Computed values

When MnIr4 in No. 12 (at 4 GPa) is calculated with r²SCAN, the DOS within ~0.4 eV of E_F is 0.786 states/eV per atom and the highest spin magnetic moment among all atomic sites is 3.504 μ_B.

We ran GLLB-SC on GaCdZnLiSe4 in No. 82 ((110) plane strained biaxially by +1.5%) and found that its direction-averaged hole mass m_h (harmonic mean) is 0.436 m_e.

When ordered Mg0.5Cd0.5B2 in No. 51 is calculated with PET-MAD-S 1.6 (machine-learned potential), the average volume per atom is 10.2 Å³ per atom.

We ran r²SCAN on ordered ZnSi0.75Ge0.25O3 in No. 2 and found that its average volume per atom is 8.5 Å³ per atom.

We ran r²SCAN on Pd4CoY5 in No. 123 (lattice fixed to that of Y5CoAg4) and found that its magnetic moment per atom is 0.08 μB/atom.

When Ni5CrC2N2 in No. 8 (at 1.5 GPa) is calculated with r²SCAN, the length of lattice vector a is 9.535 Å, the b is 2.707 Å, the lattice parameter c is 6.725 Å, the density ρ is 7.631 g/cm3, the average nearest-neighbor distance is 1.932 Å and the d_min(N–first shell) is 1.899 Å.

We ran vdW-DF on C4H8N2O4 in No. 12 and found that its formation enthalpy is -0.58 eV/atom.

We ran r²SCAN on ordered GaSb0.25As0.75 in No. 186 (lattice fixed to that of Ga4SbP3) and found that its average nearest-neighbor distance is 2.412 Å and its ⟨d⟩ from the As site to its 4 NNs is 2.398 Å.